DFT results

formula, space group, case, theory, remark, result
ordered In0.5Al0.5P, "P-4m2, tetragonal", zinc dopant on an aluminum site (Zn_Al), r2SCAN with HSE06 band edges, may be too deep; only probably shallow; this method missed its lab check, trap level Et − Ev (0/-) 0.10 eV; trap depth Ec − Et (0/-) 2.16 eV
"twin boundary in TaN (WC-type, twin plane (22-47))", -, -, r2SCAN + Landauer transport, "this method missed its lab check on pure metals' clean boundaries; a lower structure may exist; sensitive to the cell, as the crystal has few channels; may not be converged", area-specific resistance 70.6 fΩ m²; electron reflection coefficient R (mean) 65.2 %; Landauer conductance divided by cross-sectional area 0.009245 ×10¹⁵ S/m²
"PtSSe/SnS2 heterobilayer (top/bottom) in AbC/BaC stacking, upper layer Se-Pt-S bottom to top", -, "stacking sequence read from the bottom up, capital letters denote anions, lattice-matched by strain", rev-vdW-DF2, not checked against measurements, "VBM relative to the vacuum level above -6.549 eV; EC − E_vac,top -6.308 eV"
adsorbate-free Mo (110) facet, -, "C atom (bonded to N and 3 C) of intact adsorbed Ta(NtBu)(NEt2)3, surface concentration Γ = 0.65 nm⁻²", RPBE ΔSCF on r2SCAN+rVV10 geometries, "its lab check passed, but had no case like this", "EB(C 1s) (EF = 0, calibrated to one experimental line) 286.23 eV"
NH2 adsorbed on a fluorinated α-Al2O3(0001) surface bearing 5.1 terminal F/nm² and 5.1 bridging F/nm², -, "coverage 0.73 × 10¹⁴ cm⁻², molecular state", r2SCAN+rVV10, -, sum of the net atomic Bader charges over the adsorbate 0.00 e; adsorption-induced vacuum level shift -0.96 eV; adsorbate spin magnetic moment from Hirshfeld partitioning (absolute value) 0.87 μ_B
clean (110) surface of InAs, -, "surface As atom (bonded to 3 In, and to Si of the adsorbate; 0.3 Å below the adsorbate-free surface's top heavy atom) beside the adsorbed product of the step SiMe3(NMe2) → SiMe3* + NMe2*, surface concentration Γ = 0.64 nm⁻²", HSE06 ΔSCF on r2SCAN+rVV10 geometries, "its lab check passed, but had no case like this; its calibration, in a metal, may not carry over; the product may have lower forms", "As 3d5/2 binding energy (referenced to the vacuum level of the adsorbate-free surface, calibrated to one measured line) 45.59 eV"
cubic O3Y2, -, "platinum interstitial (Pt_i), most stable configuration on the diffusion path", DFT-PBEsol, not checked against measurements, Ω_rel at q = 0 20.7 Å³
an extra W atom in hydrogenated amorphous silicon carbide (SiC:H) with 42% H, -, mean over cells' lowest sites, DD-PBE0 on r2SCAN geometries, not checked against measurements; the glass is a bond-switching model; an electronic state is unsure, trap level Et − Ev (2+/+) 0.51 eV; trap level Et − Ev (+/0) 1.30 eV
alpha-MoO3, "Pnma, orthorhombic", argon interstitial (Ar_i), DFT-HSE06, a lower state may be missing; the carriers may be the host's own; a less sure level; a charge may not be stable; this method missed its lab check on levels, ZPL position for hole capture by a center of charge -1 3.17 eV; reorganisation energy λ for hole capture by a centre of charge -1 0.88 eV; average phonon energy for hole capture in charge state -1 84 meV; lower limit on the Huang–Rhys factor for hole capture by a center of charge -1 10.5; classical nonradiative hole-trapping barrier (defect charge -1 before capture) 1.49 eV; emission maximum assuming radiative hole capture by a center of charge -1 2.29 eV
a-SiO2 surface with 4.1 Si-CH3 moieties per nm², -, "one impact of a neutral 25 eV H atom, incident along the normal, on a line that passes 0.98 Å from H 1.2 Å above the top and 1.54 Å from H 1.4 Å above the top, slab at 0 K", r2SCAN molecular dynamics, "not checked against measurements; the slab is thin for this impact; one trajectory, not a mean; a learned potential made the glass", final count N_broken of broken slab bonds 0.00
GaAlAs2 (P-4m2) with Mg on 12.5% of the Ga sites (1.4×10²¹ cm⁻³), -, "ordered alloy, periodic array of neutral dopants, at the undoped r2SCAN lattice, no spin-orbit coupling", HSE06 on r2SCAN geometries, not checked against measurements, distance of the Fermi level below the top of the valence band when as many holes are added to the undoped host's rigid bands 0.292 eV; density of states at EF with the host bands unperturbed and EF shifted to give the same hole concentration 7.4e+21 per eV per cm³
"elementary step *NH3 → *NH2 + *H on the Si/Ti-terminated (131) facet of TiSi2 (C54 structure, a < b < c)", -, -, r2SCAN+rVV10//rev-vdW-DF2, the same calculation in rev-vdW-DF2 missed its lab check, "forward barrier Ea,fwd, referenced to the adsorbed reactant 1.13 eV; transition-state energy relative to the gas-phase reactant -0.44 eV"